| formula | theory | shortest bond from adsorbate C to surface Cu [Å] | shortest bond from adsorbate N to surface Cu [Å] | C-H bond length within the adsorbate [Å] | C-C bond length within the adsorbate [Å] | C-N bond length within the adsorbate [Å] |
|---|---|---|---|---|---|---|
| adsorbed CH<sub>2</sub>CN on Cu(111) | rev-vdW-DF2 | 2.11 | 2.04 | 1.09 | 1.40 | 1.19 |